Computed values

compound & space group & functional & energy of formation [eV per atom] \\
\hline
CuAu-ordered copper aluminum diselenide & - & HSE06 hybrid DFT & -0.80 \\
Li2La2Co15 & R-3m & r2SCAN meta-GGA & 0.03 \\